First-principles data

Calculations on Zn substituting for Ga (site 3 of 4) in Ga4AlP2Sb3 (space group R3m) (1 in 16) with r2SCAN yield a lattice parameter along the a axis of 4.138 angstrom, a unit-cell parameter c of 51.20 angstrom, an average bond length at the dopant site (4 nearest neighbors) of 2.512 angstrom and a relative change in mean atomic volume of -0.489 %. Calculations on S substituting for O in Ca2LaBiO6 (space group R-3) (2.38% S) with HSE06 yield a lattice parameter along the a axis of 6.019 angstrom, a unit-cell parameter c of 14.79 angstrom, an average bond length at the dopant site (4 nearest neighbors) of 2.714 angstrom and a relative change in mean atomic volume of 1.149 %. With r2SCAN, we obtain for Ge substituting for As in BaHfAs2O8 (space group P-3) (1 in 6) a lattice parameter along the a axis of 5.329 angstrom, a unit-cell parameter c of 7.563 angstrom, an average bond length at the dopant site (4 nearest neighbors) of 1.748 angstrom and a relative change in mean atomic volume of 0.329 %. Calculations on PdCo6Cu (space group Amm2) with PBEsol yield a lattice parameter along the a axis of 4.054 angstrom, a cell parameter along the b axis of 5.043 angstrom, a unit-cell parameter c of 8.708 angstrom, a ρ of 9.767 g/cc, a mean NN distance of 2.458 angstrom and an average nearest-neighbor distance around Cu (CN = 12) of 2.511 angstrom. With r2SCAN, we obtain for S substituting for Cl in Rb2ZrClBr5 (space group I4mm) (1 in 4) a lattice parameter along the a axis of 7.610 angstrom, a unit-cell parameter c of 10.56 angstrom, an average distance from the dopant atom to the nearest neighboring atom of 2.447 angstrom and a relative change in mean atomic volume of 0.068 %. With HSE06+D3, we obtain for Te substituting for Se (3-fold site) in As2SSe2 (space group C2/m) (1 in 12) a lattice parameter along the a axis of 13.98 angstrom, a cell parameter along the b axis of 3.657 angstrom, a unit-cell parameter c of 9.548 angstrom, an average bond length at the dopant site (3 nearest neighbors) of 2.760 angstrom and a relative change in mean atomic volume of 0.927 %. Calculations on a Pb substitutional on Nb in A15 PtNb3 (space group Pm-3n) (substituted fraction x = 1/24) with r2SCAN yield a lattice parameter along the a axis of 5.189 angstrom, an average bond length at the dopant site (14 nearest neighbors) of 3.063 angstrom and a relative change in mean atomic volume of 1.013 %. With r2SCAN, we obtain for a Sc substitutional on Ta (next to 12 Co and 4 Ta) in Co8Ta3Ti (space group P-4m2) (substituted fraction x = 1/6) a lattice parameter along the a axis of 4.771 angstrom, a unit-cell parameter c of 6.739 angstrom, an average bond length at the dopant site (16 nearest neighbors) of 2.850 angstrom and a relative change in mean atomic volume of 0.532 %. Calculations on an Au substitutional on Pb (next to 4 S and 2 Se) in Pb2SSe (space group P4mm) (doped with 12.5% gold) with rVV10 yield a lattice parameter along the a axis of 4.335 angstrom, a unit-cell parameter c of 5.964 angstrom, an average bond length at the dopant site (6 nearest neighbors) of 2.990 angstrom and a relative change in mean atomic volume of -3.209 %. Calculations on Si substituting for Ga in Cr6GaAs (space group Pm-3) (1 in 4) with r2SCAN yield a lattice parameter along the a axis of 4.530 angstrom, an average bond length at the dopant site (12 nearest neighbors) of 2.505 angstrom and a relative change in mean atomic volume of -0.580 %. Calculations on Co3C2Se2O10 (space group C2/m) with r2SCAN yield a lattice parameter along the a axis of 9.168 angstrom, a cell parameter along the b axis of 6.462 angstrom and a unit-cell parameter c of 7.784 angstrom. With r2SCAN, we obtain for ZnMgSrGe2 (space group I-4m2) a lattice parameter along the a axis of 4.417 angstrom and a unit-cell parameter c of 11.11 angstrom.